DFT results

Q: What does ωB97M-V/SMD//B3LYP-D4 give for the oxidation of GeH₂(SiH₃)-SiH₃ (cluster representation of SiGe) at its Ge–Si bond by the aqueous H₂O₂/H₃O⁺ system (extra explicit H2O: 3, etchant: 1 M and preassociated, oxidation: single-step) (remark: this method missed its lab check)?
A: The electronic energy of the transition state relative to the separated reactants (Ge-O forms, Si-O forms, Ge-Si breaks, O-O breaks and 2 H transfers) is 77.9 kJ/mol.

Q: What does ωB97M-V/SMD//B3LYP-D4 give for the aqueous cleavage of the Sn-O bond of Sn(OH)-OSnOH (a cluster model of SnO) by acid hydrolysis with H3O⁺ (3 further explicit waters, etchant at 1 mol/L, hydrolysis) (remark: this method missed its lab check; no saddle was found, so a constrained structure stands in for it; includes the metal's uptake of water; the metal may hold too few waters; forms with a further bridge, which can be much lower, were left out)?
A: The electronic energy of the transition state relative to the separated reactants (Sn-O forms and Sn-O breaks) is -137.6 kJ/mol.

Q: What does ωB97M-V/SMD//B3LYP-D4 give for the aqueous-phase hydrolysis of the Sn-O linkage by water in the Sn(OH)-OSnOH cluster representing SnO (extra explicit H2O: 3, medium: pure water, reaction: hydrolysis) (remark: this method missed its lab check; no saddle was found, so a constrained structure stands in for it; includes the metal's uptake of water; the metal may hold too few waters; forms with a further bridge, which can be much lower, were left out)?
A: The ΔE‡ for Sn–O cleavage relative to separated reactants is -97.2 kJ mol⁻¹.